Simulation summary

[r2SCAN] Al2Ge2O7 (C2/c): net magnetic moment = 0.00 μB/atom